{"compound": "FeNi3", "space_group": "I4/mmm", "method": "r2SCAN with spin–orbit coupling", "magnetocrystalline anisotropy coefficient [MJ/m³]": -0.48, "E_MCA [meV per magnetic atom]": -0.032, "observed": "FeNi3 (Pm-3m): magnetic anisotropy constant = -0.0025 MJ/m³ (K1, atomically ordered)"}
{"compound": "VFePd4", "space_group": "P4/mmm", "method": "r2SCAN with spin–orbit coupling", "magnetocrystalline anisotropy coefficient [MJ/m³]": 0.56, "E_MCA [meV per magnetic atom]": 0.15}